Simulation summary

dissociation of MoO(N(CH3)2)* into Mo(N(CH3)2)* and O* on the Mo(321) surface / r2SCAN+rVV10//rev-vdW-DF2 (remark: this method puts whole depositions too far uphill) / reaction energy (each species adsorbed separately) 0.04 eV
reaction Ru(EtCp)* → Ru(cyclo[C(CHCH3)CHCHCHCH])* + H* on Ru(10-11) / r2SCAN+rVV10//rev-vdW-DF2 (remark: this method puts whole depositions too far uphill) / reaction energy (each species adsorbed separately) -0.59 eV